| Formula | Space group | Case | Method | CBM depth below vacuum [eV] |
|---|---|---|---|---|
| Ca2MgSbBi(100) surface | Cmc2_1 | 9.4 Å thick | DFT (PBEsol) | 3.46 |